DFT results

DFT-PBE predicts that PtSi₂Ti [Pm] (+1% strain applied along the [100] axis) has a D(E) averaged from about 0.4 eV below to about 0.4 eV above EF of 0.599 states/eV per atom.
Stillinger-Weber (force field) predicts that CdS₂Se₂Zn₃ [R3m] (ε_biax = +1.2% in the (112̄0) plane) has an E_strained − E_unstrained of 2.587 meV/atom and an average of the two in-plane principal stresses (tension taken as positive) of 1.492 GPa.